DFT results

| Crystal | Symmetry | Case | Functional | Remark | Result |
|---|---|---|---|---|---|
| Ag₆Al | R3̄ | (112̄0) face, 11.3 Å thin film | r2SCAN meta-GGA | - | average nearest-neighbor distance 2.775 Å; film thickness t from the outermost nuclear positions 10.46 Å; closest atom–atom distance 2.732 Å |
| PbO₂ | Pnnm | (100) face, 12.5 Å thin film | DFT (PBEsol) | - | average nearest-neighbor distance 2.153 Å; film thickness t from the outermost nuclear positions 12.12 Å; closest atom–atom distance 2.126 Å |
| Ge2Te3 | P-31m | sheet, 1 layer | r2SCAN+rVV10 | - | average nearest-neighbor distance 2.611 Å; distance between the outermost atomic planes 3.776 Å; lattice parameter along the a axis 6.917 Å |
| Ti₅Ni₆Al | Immm | (001) face, 12.0 Å thin film | r2SCAN meta-GGA | - | average nearest-neighbor distance 2.481 Å; film thickness t from the outermost nuclear positions 10.24 Å; closest atom–atom distance 2.406 Å |
| YWO₄ | C2/c | (010) face, 16.4 Å thin film | r2SCAN meta-GGA | - | average nearest-neighbor distance 1.947 Å; film thickness t from the outermost nuclear positions 15.73 Å; closest atom–atom distance 1.799 Å |
| Ba₂Zn₂O₂SeTe | P3m1 | (112̄0) face, 8.4 Å thin film | HSE06 hybrid DFT | - | average nearest-neighbor distance 2.161 Å; film thickness t from the outermost nuclear positions 7.060 Å; closest atom–atom distance 1.837 Å |
| Mg3PtPd2Ga3 | P-62m | (10-10) surface, 12.0 Å film | r2SCAN meta-GGA | - | average nearest-neighbor distance 2.603 Å; film thickness t from the outermost nuclear positions 10.50 Å; closest atom–atom distance 2.520 Å |
| Sc₆Rh₅Ge | Immm | (001) face, 13.7 Å thin film | r2SCAN meta-GGA | - | average nearest-neighbor distance 2.724 Å; film thickness t from the outermost nuclear positions 11.71 Å; closest atom–atom distance 2.614 Å |
| WGeAs | C2/m | (100) face, 12.0 Å thin film | r2SCAN meta-GGA | - | average nearest-neighbor distance 2.566 Å; film thickness t from the outermost nuclear positions 10.10 Å; closest atom–atom distance 2.496 Å |
| Au2Ag2SnBi | I4mm | (100) surface, 4.1 Å film | r2SCAN meta-GGA | - | average nearest-neighbor distance 2.753 Å; film thickness t from the outermost nuclear positions 5.210 Å; closest atom–atom distance 2.735 Å |
| Ba₂Ca₃Ag₂ | C2/m | (110) face, 8.4 Å thin film | r2SCAN meta-GGA | - | average nearest-neighbor distance 3.160 Å; film thickness t from the outermost nuclear positions 6.673 Å; closest atom–atom distance 3.073 Å |
| Fe2Co3 | - | (0001) film, about 8 Å thick ({111} on the underlying cubic axes), with Pd for the outermost Co | DFT (PBEsol) | - | average nearest-neighbor distance 2.371 Å; distance between the outermost atomic planes 7.462 Å; nearest-neighbour distance from a substitution site to the rest of the slab 2.470 Å |
| NbV₂C₂ | R3̄m | (112̄0) face, 7.5 Å thin film | DFT (PBEsol) | - | average nearest-neighbor distance 1.994 Å; film thickness t from the outermost nuclear positions 5.988 Å; closest atom–atom distance 1.910 Å |
| IrCu3 | R-3m | (11-20) surface, 3.9 Å film | r2SCAN meta-GGA | - | average nearest-neighbor distance 2.443 Å; film thickness t from the outermost nuclear positions 2.442 Å; closest atom–atom distance 2.390 Å |
| LaCuZnGa₂ | I4̄m2 | (100) face, 6.4 Å thin film | r2SCAN meta-GGA | - | average nearest-neighbor distance 2.612 Å; film thickness t from the outermost nuclear positions 4.456 Å; closest atom–atom distance 2.412 Å |
| RhCoCu2Al6 | P3m1 | (11-20) surface, 6.1 Å film | r2SCAN meta-GGA | - | average nearest-neighbor distance 2.441 Å; film thickness t from the outermost nuclear positions 4.337 Å; closest atom–atom distance 2.370 Å |
| MoFePtNi | I-4m2 | (100) surface, 3.6 Å film | r2SCAN meta-GGA | doubtful | average nearest-neighbor distance 2.491 Å; film thickness t from the outermost nuclear positions 2.042 Å; closest atom–atom distance 2.488 Å |
| Ti2TaMo6 | C2/m | (010) surface, 19.8 Å film | r2SCAN meta-GGA | - | average nearest-neighbor distance 2.665 Å; film thickness t from the outermost nuclear positions 17.60 Å; closest atom–atom distance 2.626 Å |
| Sc3Ir2Ga4 | C2/m | (110) surface, 7.8 Å film | r2SCAN meta-GGA | - | average nearest-neighbor distance 2.567 Å; film thickness t from the outermost nuclear positions 6.684 Å; closest atom–atom distance 2.506 Å |
| SrPd₂Al | P6₃/mmc | (101̄0) face, 11.3 Å thin film | r2SCAN meta-GGA | - | average nearest-neighbor distance 2.698 Å; film thickness t from the outermost nuclear positions 9.920 Å; closest atom–atom distance 2.522 Å |
| MnSe | P63/mmc | (11-20) surface, 9.4 Å film | DFT (PBEsol) | not the ground state | average nearest-neighbor distance 2.517 Å; film thickness t from the outermost nuclear positions 7.752 Å; closest atom–atom distance 2.494 Å |
| NiO2 | P63mc | sheet, 4 layers | HSE06+D3 | - | average nearest-neighbor distance 1.846 Å; distance between the outermost atomic planes 15.64 Å; average interlayer spacing 4.592 Å |
| RbReO₄ | I4₁/a | (001) face, 13.0 Å thin film | HSE06 hybrid DFT | - | average nearest-neighbor distance 1.928 Å; film thickness t from the outermost nuclear positions 11.81 Å; closest atom–atom distance 1.714 Å |
| ZrSnSe₄ | Cmc2₁ | freestanding sheet, 3-layer | r2SCAN+D3(BJ) | - | average nearest-neighbor distance 2.557 Å; distance between the outermost atomic planes 22.53 Å; average interlayer spacing 7.713 Å |